DFT results

* Si(100)-(2×1) surface made up of H–Si–Si–OH dimers with all OH groups on one side of the row, band of the Si-H stretch of SiH bonded to three Si (2 modes per cell) at the reacting site after the step O-H* + MoO2Cl2 → O-MoO2Cl* + HCl, 1.2 nm² cell: GGA-PBEsol (remark: the product may have lower forms) harmonic vibrational frequency (intensity-weighted average) 2105 cm⁻¹
* α-cristobalite SiO2(101) with a single-silanol density of 4.9 nm⁻², band of the bend of OH bonded to Hf (mixed with the torsion of OH bonded to Si; Hf-O stretch of OH bonded to Hf; one mode per cell) at the reacting site after the step Hf-O-H* + ZrCl4 → Hf-O-ZrCl3* + HCl (earlier: HfCl4 binds at O-H and loses Cl as HCl, then H2O replaces the grafted group's Cl with OH, releasing HCl (three times)), 1.6 nm² cell: rev-vdW-DF2 (remark: such values missed their lab check in r2SCAN+rVV10; the product may have lower forms) harmonic vibrational frequency 468 cm⁻¹